r2SCAN predicts that Ga at the coincidence interface of Mo(110) with Ti-terminated TiN(111) (one solute atom per 0.98 nm², matched at 14:13 surface cells, rotated by 0.8°, TiN strained by 0.2% and -2.7%) (remark: not checked against measurements; an idealized interface, with no sites tried inside the TiN) has a free-surface segregation energy from a substitutional site in bulk Mo (negative if bound) (solute on the TiN fracture surface) of -0.32 eV.

r2SCAN gives Mn at the Σ9 (221)[1-10] symmetric tilt grain boundary in bcc Mo (one solute atom per 0.89 nm²) (remark: not checked against measurements) a free-surface segregation energy from a substitutional site in bulk Mo (negative if bound) (solute at its most stable site on either fracture surface) of -1.11 eV.